Formula, Symmetry, Case, Functional, Remark, Result
titanium disilicide, "Fddd, no. 70", "chemical (antisite) disorder, S_LRO = 0.89, versus 1 for the ordered crystal and 0 for random site occupancy", r2SCAN on PBEsol geometries, -, DOS at E_F 0.40 states/(eV atom); ΔE per atom with respect to the ideal crystal 0.113 eV atom⁻¹
zirconium nitride, "Fm-3m, no. 225", "randomly distributed substitutional Al on Zr sites, 2.9 defects per 100 lattice sites, i.e. 6% of the Zr sublattice", LDA on PBEsol geometries, -, DOS at E_F 0.33 states/(eV atom)
ditantalum nitride, "P-3m1, no. 164", "randomly distributed substitutional Si on Ta sites, 6.1 defects per 100 lattice sites, i.e. 9% of the Ta sublattice", r2SCAN on PBEsol geometries, "many defects may have changed form on relaxing; a cell changed shape, which a film might not allow", DOS at E_F 0.39 states/(eV atom)
titanium nitride, "Fm-3m, no. 225", "freestanding nanowire (growth direction [111], diameter 0.48 nm), Ti7N7 per period, 14 atoms in total", PBEsol on rescaled r2SCAN geometries, another spin state competes, DOS at E_F 0.585 states/(eV atom)
copper dialuminide, "I4/mcm, no. 140", "freestanding nanowire (growth direction [001], diameter 0.48 nm), Al4Cu2 per period, 6 atoms in total", RPBE on rescaled r2SCAN geometries, -, Fermi-level density of states D(E_F) after broadening (E_F lying in the energy gap) 0.262 states/(eV atom)
rhodium, "Fm-3m, no. 225", "freestanding nanowire (growth direction [111], diameter 0.56 nm), 12 atoms per unit cell", RPBE on rescaled r2SCAN geometries, a lower magnetic state may have been missed, DOS at E_F 1.96 states/(eV atom)
tungsten carbide, "P-6m2, no. 187", "freestanding nanowire (growth direction [10-10], diameter 0.46 nm), W4C4 per period, 8 atoms in total", r²SCAN, partly reconstructed from the ideal cut, Fermi-level density of states D(E_F) after broadening (E_F lying in the energy gap) 0.000 states/(eV atom)
tantalum, "Im-3m, no. 229", "randomly distributed C interstitials, c = 6.0/100 per lattice site", r2SCAN on PBEsol geometries, -, DOS at E_F 1.0 states/(eV atom)
cobalt disilicide, "Fm-3m, no. 225", "unsupported (111) film with a thickness of 1.23 nm, made, 12 atomic planes, both surfaces ending in Si 0.77 Å above the adjacent Co plane as cut, ordered H overlayer adsorbed on the upper surface at a coverage of 8.2 atoms nm⁻²", PBEsol on rescaled r2SCAN geometries, -, density of states at the Fermi energy per conductor atom 0.449 states/(eV atom)
copper, "Fm-3m, no. 225", "randomly distributed B interstitials, c = 2.9/100 per lattice site", GGA-PBEsol, -, DOS at E_F 0.30 states/(eV atom)
a-Rh65C35, -, generated by melt quenching, LDA on PBEsol geometries, some light atoms bonded to each other; a learned potential made the glass, DOS at E_F 0.68 states/(eV atom)
Ni2Al3, P-3m1, "randomly placed interstitial O atoms, 12.0 per 100 lattice sites, begun on the site that a DFT search chose", GGA-PBEsol, the interstitials may not be on their most stable site; many interstitials left their starting site; not fully relaxed, DOS at E_F 0.26 states/(eV atom)
Al, Fm-3m, "free-standing 0.69 nm thick (111) film, 3 atomic layers", r²SCAN, -, DOS at E_F 0.390 states/(eV atom)
purple plague, "Fm-3m, no. 225", "randomly distributed substitutional Au on Al sites, 5.8 defects per 100 lattice sites, i.e. 9% of the Al sublattice", r2SCAN on PBEsol geometries, -, DOS at E_F 0.31 states/(eV atom)
Mo3Al, "Pm-3n, no. 223", "unsupported (111) film with a thickness of 0.75 nm, made, 11 atomic planes, top and bottom surfaces terminated by aluminum", RPBE on rescaled r2SCAN geometries, -, DOS at E_F 0.826 states/(eV atom)
iridium, "Fm-3m, no. 225", "randomly distributed substitutional P on Ir sites, c = 5.8/100 per lattice site", GGA-PBEsol, -, DOS at E_F 0.91 states/(eV atom)
ruthenium aluminide, "Pm-3m, no. 221", "unsupported (110) film with a thickness of 0.63 nm, made, slab of 3 atomic layers, ordered O adlayer (7.9 atoms/nm²) on the top surface", PBEsol on rescaled r2SCAN geometries, functionals differ widely on its moments, density of states at the Fermi energy per conductor atom 1.02 states/(eV atom)
a-Ti54Si36N10, -, generated by melt quenching, LDA on PBEsol geometries, a learned potential made the glass, DOS at E_F 0.67 states/(eV atom)
tantalum trialuminide, "I4/mmm, no. 139", "randomly distributed substitutional Ta on Al sites, tetragonal D022, Al-site defect fraction 8%, equivalent to 6.2 in every 100 lattice sites", r2SCAN on PBEsol geometries, -, DOS at E_F 0.28 states/(eV atom)
nickel disilicide, "Fm-3m, no. 225", "unsupported (111) film with a thickness of 0.31 nm, made, atomic layers: 3, termination: Si on Ni (both surfaces), as-cut outer layer spacing: 0.78 Å", PBEsol on rescaled r2SCAN geometries, -, DOS at E_F 0.535 states/(eV atom)
nickel monosilicide, "Pnma, no. 62", "randomly distributed N interstitials, c = 6.2/100 per lattice site", r2SCAN on PBEsol geometries, "a cell changed shape, which a film might not allow", DOS at E_F 0.30 states/(eV atom)
niobium arsenide, "I4_1md, no. 109", "unsupported (001) film with a thickness of 0.59 nm, made, asymmetric slab of 4 atomic layers, ordered O adlayer (8.3 atoms/nm²) on the Nb-terminated top surface", RPBE on rescaled r2SCAN geometries, -, density of states at the Fermi energy per conductor atom 0.390 states/(eV atom)
Au, Fm-3m, "free-standing 0.95 nm thick (111) film, 4 atomic layers", RPBE on rescaled r2SCAN geometries, -, DOS at E_F 0.314 states/(eV atom)
hafnium nitride, "Fm-3m, no. 225", "randomly distributed substitutional W on Hf sites, 2.9 defects per 100 lattice sites, i.e. 6% of the Hf sublattice", GGA-PBEsol, -, DOS at E_F 0.29 states/(eV atom)